First-principles data

Sn<sub>2</sub>Ge<sub>3</sub>Te<sub>5</sub> (R3m) (temperature: 600, bands: hse06, carriers: electrons, doping: 19) was studied in strained cells' levels (r²SCAN, without spin-orbit coupling), where its conduction-band deformation potential equals 2.8 eV.
Li<sub>4</sub>Al<sub>8</sub>Nb<sub>3</sub>VN<sub>16</sub> (P2<sub>1</sub>) was studied in DFT-r2SCAN, where its formation enthalpy equals -1.33 eV/atom.
Mg4As2Te (Fd-3m) was studied in HSEsol, where its magnetic moment equals 0.00 μB per atom.
Within DFT-r2SCAN, the CaLaAgSe<sub>2</sub>S(210) surface (Pnma) is found to have a specific surface energy of 0.73 J m-2.
Within DFT-r2SCAN, BaAg4Cd (P-6m2) (spin-orbit: if heavy) is found to have a minimum over directions of the phonon-limited resistivity ρ at 300 K (r2SCAN, with SOC correction if any) of 7.67 micro-ohm cm, a resistivity anisotropy ρ<sub>max</sub>/ρ<sub>min</sub> (r2SCAN, with any spin-orbit correction) of 3.12, a Ziman resistivity ρ<sub>e</sub>-ph at T = 77 K (r²SCAN plus SOC correction, if any) of 3.17 micro-ohm cm, a d ln ρ<sub>e</sub>-ph/dT at T = 300 K (r2SCAN, SOC-corrected where applicable) of 0.340 % per K, a τ<sub>Drude</sub> (300 K, r2SCAN, SOC-corrected where applicable) of 11.2 fs and a plasma frequency (r2SCAN, with any SOC correction) of 5.57 eV.
GeSbTe (P-3m1) was studied in r²SCAN+rVV10, where its formation enthalpy equals -0.02 eV/atom.
Within DFT-r2SCAN, the Li<sub>2</sub>NiSn(331) surface (F-43m) (spin-unpolarized) is found to have a specific surface energy of 0.92 J m-2.
Ga<sub>8</sub>As<sub>7</sub>P (F-43m) was studied in DFT-HSE06, where its calculated band gap equals 1.50 eV.
CuSi<sub>2</sub>N<sub>3</sub> (Imm2) was studied in DFT-HSE06, where its calculated band gap equals 3.12 eV.
Within DFT-HSE06, SmMnSbO (P4/nmm) (remark: 4f levels left out) is found to have a calculated smallest direct gap of 1.45 eV.
Within DFT-r2SCAN, SrV2O6 (Pnma) is found to have a compression modulus of 84 GPa.
TlIn<sub>3</sub>Te<sub>5</sub> (R32) was studied in r²SCAN+rVV10, where its calculated band gap equals 1.14 eV.
Within vdW-DF-cx, In<sub>2</sub>MoS<sub>2</sub> (P-6m2) is found to have a formation enthalpy of -0.52 eV/atom.
the TiFe<sub>3</sub>Si<sub>2</sub>(0001) surface (P-3m1) (spin-unpolarized) was studied in DFT-r2SCAN, where its specific surface energy equals 2.87 J m-2.
Cu<sub>2</sub>BeSiSe<sub>4</sub> (I-42m) was studied in DFT-r2SCAN, where its largest eigenvalue of κ<sub>lat</sub> (r2SCAN, phonon BTE, T = 300 K) equals 8.59 W m⁻¹ K⁻¹.
Within a fit to the RPA's screening (on r²SCAN's bands), MgTi2Ge2O9 (C2/c) is found to have a range-separation parameter μ of 1.45 Å⁻¹.
La<sub>2</sub>Ir<sub>2</sub>O<sub>7</sub> (Fd-3m) was studied in DFT-r2SCAN (remark: the magnetic order is undecided), where its maximum on-site magnetic moment equals 0.35 μB, its magnetic polarization J equals 0.00 T, its modulus of the electron spin polarization P(E<sub>F</sub>) equals 0.00 % and its energy of the lowest non-ferromagnetic order relative to the ferromagnetic state equals -3 meV per magnetic atom.
Li<sub>2</sub>MgB<sub>3</sub> (P6<sub>3</sub>/mmc) was studied in rev-vdW-DF2, where its formation enthalpy equals -0.10 eV/atom.
Within AMSET without the carriers' screening of phonons (r²SCAN's bands fitted to HSE06's, without spin-orbit coupling), BaAc<sub>3</sub>Co<sub>3</sub>NiC<sub>8</sub> (P4<sub>1</sub>) (temperature: 600, bands: hse06, carriers: electrons, doping: 19) is found to have a S (AMSET, n<sub>e</sub> = 10¹⁹ cm⁻³, T = 600 K) of -452 μV/K, an n-type PF_max at 600 K calculated with AMSET of 20.2 μW/(cm K²), a maximum n-type power factor along the best axis at 600 K (AMSET) of 27.5 μW/(cm K²), an AMSET n-type PF_best/PF_worst at 600 K and the optimal doping for the best axis of 13.8 and a maximum figure of merit zT under electron doping at 600 K using an assumed lattice thermal conductivity of 0.85.
Within r²SCAN+rVV10, ZrSnS (P4/nmm) is found to have a formation enthalpy of -1.07 eV/atom.
Be<sub>2</sub>SiP<sub>2</sub>Se (I-4m2) was studied in DFT-r2SCAN, where its calculated band gap equals 1.51 eV.
metaboric acid (R-3m) was studied in r²SCAN+U, where its magnetic moment equals 0.00 μB per atom.
TiNi8Ga3 (P2/m) was studied in DFT-r2SCAN, where its magnetic moment equals 0.00 μB per atom.
the TaNbN<sub>2</sub>(01-11) surface (P3m1) was studied in DFT-r2SCAN, where its specific surface energy equals 2.85 J m-2.